First-principles data

RPBE gives Co substituting for Al at the Σ5 (310)[001] symmetric tilt grain boundary in CsCl-type RhAl (one solute atom per 0.84 nm²) (remark: not checked against measurements) a segregation energy from a substitutional site in bulk RhAl (negative if bound) (most stable site) of -0.28 eV.